formula & space group & system & theory & electronic DOS in a window of about ±0.2 eV centered on the Fermi energy [states/eV per atom] \\
\hline
(11-20) Nb2Zr2CN3 surface & R3m, No. 160 & 4.8 Å thick film & HSE06 hybrid DFT & 0.352 \\